1. MgO3Si orthopyroxene, hole transport: r2SCAN+SOC (remark: The holes are so heavy that they may hop rather than move in bands, which the calculation assumes) Seebeck coefficient at 900 K and a carrier concentration of 1e+18 cm⁻³ 798 uV/K, Seebeck coefficient at 900 K and a carrier concentration of 1e+19 cm⁻³ 600 uV/K, Seebeck coefficient at 900 K and a carrier concentration of 1e+20 cm⁻³ 401 uV/K, Seebeck coefficient at 900 K and a carrier concentration of 1e+21 cm⁻³ 200 uV/K
2. ScAuSi (space group P-6m2), electrons: HSE06+SOC Seebeck coefficient at 900 K and a carrier concentration of 1e+18 cm⁻³ 5 uV/K, Seebeck coefficient at 900 K and a carrier concentration of 1e+19 cm⁻³ 4 uV/K, Seebeck coefficient at 900 K and a carrier concentration of 1e+20 cm⁻³ 0 uV/K, Seebeck coefficient at 900 K and a carrier concentration of 1e+21 cm⁻³ -31 uV/K
3. orthorhombic Bi2Se3 (space group Pnma), electrons: HSE06+SOC Seebeck coefficient at 900 K and a carrier concentration of 1e+18 cm⁻³ -497 uV/K, Seebeck coefficient at 900 K and a carrier concentration of 1e+19 cm⁻³ -416 uV/K, Seebeck coefficient at 900 K and a carrier concentration of 1e+20 cm⁻³ -224 uV/K, Seebeck coefficient at 900 K and a carrier concentration of 1e+21 cm⁻³ -76 uV/K
4. C12H21N2NaS (space group P-1), holes: r2SCAN+SOC (remark: The holes are so heavy that they may hop rather than move in bands, which the calculation assumes) Seebeck coefficient at 900 K and a carrier concentration of 1e+18 cm⁻³ 744 uV/K, Seebeck coefficient at 900 K and a carrier concentration of 1e+19 cm⁻³ 546 uV/K, Seebeck coefficient at 900 K and a carrier concentration of 1e+20 cm⁻³ 347 uV/K, Seebeck coefficient at 900 K and a carrier concentration of 1e+21 cm⁻³ 148 uV/K
5. BaRh2Ge2 (space group I4/mmm), electrons: r2SCAN+SOC (remark: The undoped crystal's own electrons and holes change the coefficient by 10 μV/K or more up to 10²⁰ per cm³ at 300 K, up to 10²¹ at 600 K and up to 10²¹ at 900 K, and the second set's often at heavier doping and lower temperature too. Those values hang on the overlap, and on giving electrons and holes the same relaxation time. HSE06 gives these bands no gap) Seebeck coefficient at 900 K and a carrier concentration of 1e+18 cm⁻³ -5 uV/K, Seebeck coefficient at 900 K and a carrier concentration of 1e+19 cm⁻³ -5 uV/K, Seebeck coefficient at 900 K and a carrier concentration of 1e+20 cm⁻³ -5 uV/K, Seebeck coefficient at 900 K and a carrier concentration of 1e+21 cm⁻³ -11 uV/K
6. ZnInGaSe3S (space group P1), holes: HSE06+SOC Seebeck coefficient at 900 K and a carrier concentration of 1e+18 cm⁻³ 719 uV/K, Seebeck coefficient at 900 K and a carrier concentration of 1e+19 cm⁻³ 521 uV/K, Seebeck coefficient at 900 K and a carrier concentration of 1e+20 cm⁻³ 328 uV/K, Seebeck coefficient at 900 K and a carrier concentration of 1e+21 cm⁻³ 157 uV/K
7. potassium silver vanadium sulfide K2AgVS4 (space group Fddd, No. 70), hole transport: r2SCAN+SOC Seebeck coefficient at 900 K and a carrier concentration of 1e+18 cm⁻³ 748 uV/K, Seebeck coefficient at 900 K and a carrier concentration of 1e+19 cm⁻³ 551 uV/K, Seebeck coefficient at 900 K and a carrier concentration of 1e+20 cm⁻³ 355 uV/K, Seebeck coefficient at 900 K and a carrier concentration of 1e+21 cm⁻³ 172 uV/K
8. RhSnTe (space group P21/c), holes: HSE06+SOC Seebeck coefficient at 900 K and a carrier concentration of 1e+18 cm⁻³ 86 uV/K, Seebeck coefficient at 900 K and a carrier concentration of 1e+19 cm⁻³ 310 uV/K, Seebeck coefficient at 900 K and a carrier concentration of 1e+20 cm⁻³ 271 uV/K, Seebeck coefficient at 900 K and a carrier concentration of 1e+21 cm⁻³ 117 uV/K
9. C6H16O4SSn (space group P-1), electrons: r2SCAN+SOC Seebeck coefficient at 900 K and a carrier concentration of 1e+18 cm⁻³ -619 uV/K, Seebeck coefficient at 900 K and a carrier concentration of 1e+19 cm⁻³ -421 uV/K, Seebeck coefficient at 900 K and a carrier concentration of 1e+20 cm⁻³ -227 uV/K, Seebeck coefficient at 900 K and a carrier concentration of 1e+21 cm⁻³ -51 uV/K
10. scandium tantalum oxide ScTaO4 (space group C2/c, No. 15), hole transport: r2SCAN+SOC Seebeck coefficient at 900 K and a carrier concentration of 1e+18 cm⁻³ 817 uV/K, Seebeck coefficient at 900 K and a carrier concentration of 1e+19 cm⁻³ 619 uV/K, Seebeck coefficient at 900 K and a carrier concentration of 1e+20 cm⁻³ 421 uV/K, Seebeck coefficient at 900 K and a carrier concentration of 1e+21 cm⁻³ 227 uV/K
11. Ca-Hg-Sn compound CaHgSn (space group P63mc, No. 186), electrons as charge carriers: HSE06+SOC Seebeck coefficient at 900 K and a carrier concentration of 1e+18 cm⁻³ -61 uV/K, Seebeck coefficient at 900 K and a carrier concentration of 1e+19 cm⁻³ -62 uV/K, Seebeck coefficient at 900 K and a carrier concentration of 1e+20 cm⁻³ -71 uV/K, Seebeck coefficient at 900 K and a carrier concentration of 1e+21 cm⁻³ -84 uV/K
12. rubidium lanthanum sulfide RbLaS2 (space group R-3m, No. 166), electrons as charge carriers: HSE06+SOC Seebeck coefficient at 900 K and a carrier concentration of 1e+18 cm⁻³ -686 uV/K, Seebeck coefficient at 900 K and a carrier concentration of 1e+19 cm⁻³ -488 uV/K, Seebeck coefficient at 900 K and a carrier concentration of 1e+20 cm⁻³ -292 uV/K, Seebeck coefficient at 900 K and a carrier concentration of 1e+21 cm⁻³ -120 uV/K
13. calcium silver palladium fluoride CaAg2PdF6 (space group C2/m, No. 12), hole transport: r2SCAN+SOC (remark: The undoped crystal's own electrons and holes change the coefficient by 10 μV/K or more up to 10¹⁸ per cm³ at 900 K, and the second set's often at heavier doping and lower temperature too. Those values hang on the gap, and on giving electrons and holes the same relaxation time. r2SCAN usually makes a gap too narrow. HSE06 gives these bands a gap of 3.35 eV; The holes are so heavy that they may hop rather than move in bands, which the calculation assumes) Seebeck coefficient at 900 K and a carrier concentration of 1e+18 cm⁻³ 818 uV/K, Seebeck coefficient at 900 K and a carrier concentration of 1e+19 cm⁻³ 633 uV/K, Seebeck coefficient at 900 K and a carrier concentration of 1e+20 cm⁻³ 435 uV/K, Seebeck coefficient at 900 K and a carrier concentration of 1e+21 cm⁻³ 233 uV/K
14. CaPd2F6 (space group C2/c), holes: HSE06+SOC Seebeck coefficient at 900 K and a carrier concentration of 1e+18 cm⁻³ 749 uV/K, Seebeck coefficient at 900 K and a carrier concentration of 1e+19 cm⁻³ 551 uV/K, Seebeck coefficient at 900 K and a carrier concentration of 1e+20 cm⁻³ 352 uV/K, Seebeck coefficient at 900 K and a carrier concentration of 1e+21 cm⁻³ 154 uV/K
15. zinc nickel oxide Zn2Ni3O8 (space group C2/m, No. 12), electrons as charge carriers: HSE06+SOC Seebeck coefficient at 900 K and a carrier concentration of 1e+18 cm⁻³ -799 uV/K, Seebeck coefficient at 900 K and a carrier concentration of 1e+19 cm⁻³ -601 uV/K, Seebeck coefficient at 900 K and a carrier concentration of 1e+20 cm⁻³ -403 uV/K, Seebeck coefficient at 900 K and a carrier concentration of 1e+21 cm⁻³ -213 uV/K
16. Ba3Sc(CO3)F7 (space group Cmcm), electrons: HSE06+SOC (remark: The electrons are so heavy that they may hop rather than move in bands, which the calculation assumes) Seebeck coefficient at 900 K and a carrier concentration of 1e+18 cm⁻³ -809 uV/K, Seebeck coefficient at 900 K and a carrier concentration of 1e+19 cm⁻³ -611 uV/K, Seebeck coefficient at 900 K and a carrier concentration of 1e+20 cm⁻³ -412 uV/K, Seebeck coefficient at 900 K and a carrier concentration of 1e+21 cm⁻³ -211 uV/K
17. NbFeP (space group Pnma), electrons: r2SCAN+SOC (remark: The undoped crystal's own electrons and holes change the coefficient by 10 μV/K or more up to 10²¹ per cm³ at 300 K, up to 10²¹ at 600 K and up to 10²¹ at 900 K, and the second set's often at heavier doping and lower temperature too. Those values, of which some even have their sign reversed, hang on the overlap, and on giving electrons and holes the same relaxation time. r2SCAN can close a real gap) Seebeck coefficient at 900 K and a carrier concentration of 1e+18 cm⁻³ 1 uV/K, Seebeck coefficient at 900 K and a carrier concentration of 1e+19 cm⁻³ 1 uV/K, Seebeck coefficient at 900 K and a carrier concentration of 1e+20 cm⁻³ 1 uV/K, Seebeck coefficient at 900 K and a carrier concentration of 1e+21 cm⁻³ -2 uV/K
18. 2H-CaGe2, hole transport: HSE06+SOC Seebeck coefficient at 900 K and a carrier concentration of 1e+18 cm⁻³ -69 uV/K, Seebeck coefficient at 900 K and a carrier concentration of 1e+19 cm⁻³ -69 uV/K, Seebeck coefficient at 900 K and a carrier concentration of 1e+20 cm⁻³ -57 uV/K
19. B6Ba2CaO12 (space group R-3c, No. 167), electrons as charge carriers: HSE06+SOC Seebeck coefficient at 900 K and a carrier concentration of 1e+18 cm⁻³ -562 uV/K, Seebeck coefficient at 900 K and a carrier concentration of 1e+19 cm⁻³ -365 uV/K, Seebeck coefficient at 900 K and a carrier concentration of 1e+20 cm⁻³ -178 uV/K
20. zinc palladium platinum oxide ZnPdPt2O6 (space group Cmmm, No. 65), electrons as charge carriers: r2SCAN+SOC (remark: The undoped crystal's own electrons and holes change the coefficient by 10 μV/K or more up to 10¹⁹ per cm³ at 900 K, and the second set's often at heavier doping and lower temperature too. Those values, of which some even have their sign reversed, hang on the gap, and on giving electrons and holes the same relaxation time. r2SCAN usually makes a gap too narrow. HSE06 gives these bands a gap of 2.18 eV) Seebeck coefficient at 900 K and a carrier concentration of 1e+18 cm⁻³ 42 uV/K, Seebeck coefficient at 900 K and a carrier concentration of 1e+19 cm⁻³ -554 uV/K, Seebeck coefficient at 900 K and a carrier concentration of 1e+20 cm⁻³ -425 uV/K, Seebeck coefficient at 900 K and a carrier concentration of 1e+21 cm⁻³ -230 uV/K
21. γ-AlBaF5 (space group P21, No. 4), electrons as charge carriers: r2SCAN+SOC Seebeck coefficient at 900 K and a carrier concentration of 1e+18 cm⁻³ -550 uV/K, Seebeck coefficient at 900 K and a carrier concentration of 1e+19 cm⁻³ -352 uV/K, Seebeck coefficient at 900 K and a carrier concentration of 1e+20 cm⁻³ -167 uV/K
22. AgO4PZn (space group P21/c, No. 14), hole transport: r2SCAN+SOC (remark: The holes are so heavy that they may hop rather than move in bands, which the calculation assumes) Seebeck coefficient at 900 K and a carrier concentration of 1e+18 cm⁻³ 828 uV/K, Seebeck coefficient at 900 K and a carrier concentration of 1e+19 cm⁻³ 629 uV/K, Seebeck coefficient at 900 K and a carrier concentration of 1e+20 cm⁻³ 431 uV/K, Seebeck coefficient at 900 K and a carrier concentration of 1e+21 cm⁻³ 231 uV/K
23. GaLaOS2 (space group Pbcm, No. 57), hole transport: r2SCAN+SOC Seebeck coefficient at 900 K and a carrier concentration of 1e+18 cm⁻³ 718 uV/K, Seebeck coefficient at 900 K and a carrier concentration of 1e+19 cm⁻³ 520 uV/K, Seebeck coefficient at 900 K and a carrier concentration of 1e+20 cm⁻³ 321 uV/K, Seebeck coefficient at 900 K and a carrier concentration of 1e+21 cm⁻³ 128 uV/K
24. tantalum sulfide Ta3S5 (space group P1, No. 1), electrons as charge carriers: r2SCAN+SOC (remark: The undoped crystal's own electrons and holes change the coefficient by 10 μV/K or more up to 10²⁰ per cm³ at 300 K, up to 10²¹ at 600 K and up to 10²¹ at 900 K, and the second set's often at heavier doping and lower temperature too. Those values, of which some even have their sign reversed, hang on the overlap, and on giving electrons and holes the same relaxation time. r2SCAN can close a real gap. HSE06 gives these bands no gap) Seebeck coefficient at 900 K and a carrier concentration of 1e+18 cm⁻³ 47 uV/K, Seebeck coefficient at 900 K and a carrier concentration of 1e+19 cm⁻³ 45 uV/K, Seebeck coefficient at 900 K and a carrier concentration of 1e+20 cm⁻³ 28 uV/K, Seebeck coefficient at 900 K and a carrier concentration of 1e+21 cm⁻³ -50 uV/K